Simulation summary

When C$_{12}$H$_{24}$CuN$_{10}$O$_{8}$ (space group P$\bar{1}$) is calculated with r²SCAN+rVV10, the average spin moment per Cu atom including induced moments is 1 Bohr magnetons.